Within Boltzmann equation in r2SCAN+U, with Hg's mass set to 23, HgNiO2 in R-3m (temperature: 300, mass of: Hg, mass: 23.0) is found to have a r2SCAN+U BTE mode-averaged phonon linewidth normalized by frequency at room temperature with mass substitution on one element of 1.20 %, a relative coherence contribution to the lattice thermal conductivity at room temperature (BTE, r2SCAN+U, mass of one element modified) of 1.00 %, a four-phonon scattering fraction for heat-carrying phonons at room temperature (BTE, r2SCAN+U, one element's mass changed) of 5.0 % and a Λ_50 at room temperature (phonon BTE, r2SCAN+U, mass of one element changed) of 43.5 nm.